First-principles data

According to ωB97M-V//r2SCAN+rVV10, the reaction O-H* + AlHMe2 → O-AlHMe* + CH4 (AlHMe2 = hydridodimethylaluminium) at a full inhibitor layer of (dimethylamino)trimethylsilane (bound by SiMe3(NMe2) + H* → SiC3H9* + C2H7N; 2.8 per nm²), less one molecule per cell, on a-SiO₂ slab with 4.1 surface OH per nm² (1.45 nm² supercell) (remark: not checked against measurements; one patch of a glass that a learned potential made; the slab has a lower form) has an apparent barrier (transition state vs. separated reactants) of -0.26 eV, an activation barrier from the adsorbed state of 0.72 eV, a ΔE‡ shift of the TS level by the inhibitor (inhibited − uninhibited, best site on each) of 0.48 eV, a reaction energy from the separated reactants to the adsorbed products of -2.66 eV and a net reaction energy with reactants and products at infinite separation of -2.45 eV.
According to optB88-vdW//r2SCAN+rVV10, the reaction HfCl4 → HfCl3* + Cl* at a full inhibitor layer of thiophene (bound by thiophene → C4H3S* + ½ H2; 4.7 per nm²) on Cu(111) (clean surface) (1.48 nm² supercell) (remark: not checked against measurements; the inhibitors move aside, over an unknown barrier) has an apparent barrier (transition state vs. separated reactants) of 0.74 eV, an activation barrier from the adsorbed state of 1.25 eV, a ΔE‡ shift of the TS level by the inhibitor (inhibited − uninhibited, best site on each) of 1.45 eV and a reaction energy from the separated reactants to the adsorbed products of 0.78 eV.